First-principles data

Formula & Symmetry & System & Functional & Surface energy [J/m²] \\
\hline
rock-salt LaS & Fm-3m & (001) surface, 8.7 Å film & DFT (PBEsol) & 0.65 \\